Calculated properties

crystal; symmetry; method; remark; calculated band gap [eV]; measured
PtSi2As2; Cc, No. 9; r2SCAN meta-GGA; -; 0.00; -
ordered Cs0.5Rb0.5C; Pnma, No. 62; HSE06 hybrid DFT; -; 4.50; -
Ta2BSe2; R-3m, No. 166; r2SCAN+D4; -; 0.00; -
Na2Al2O(BO3)2; P-3m1, No. 164; HSE06 hybrid DFT; -; 5.28; -
Zn2SiSe4; I-4, No. 82; r2SCAN meta-GGA; -; 2.27; -
AcHO; P42/mmc, No. 131; HSE06 hybrid DFT; -; 4.01; -
Ca2Nb2O7 (calcium pyroniobate); Cc, No. 9; r2SCAN meta-GGA; -; 3.27; Ca2Nb2O7 (phase not stated): band gap = 4.3 eV (powder)
K2BeZnAs2; Pmmn; an optimally tuned hybrid with spin-orbit coupling; -; 1.85; -
Li4Zn3Ga; P-4m2, No. 115; r2SCAN meta-GGA; -; 0.00; -
AcInSe2; R-3m, No. 166; r2SCAN meta-GGA; -; 1.68; -
KAsF6 (potassium hexafluoroarsenate); R-3, No. 148; HSE06 hybrid DFT; -; 8.24; -
K3Cu3P2; R-3m, No. 166; an optimally tuned hybrid with spin-orbit coupling; -; 2.30; -
LiZn2BO4; Pnma, No. 62; GW (G0W0@r2SCAN); -; 5.74; -
TlSmSe2; R-3m, No. 166; DD-RSH-CAM; 4f levels left out; 1.80; -
Sr2AuAs; Fm-3m; HSE06 hybrid DFT; -; 0.78; -
Mg2CdAs2; P-3m1; HSE06 hybrid DFT; -; 0.83; -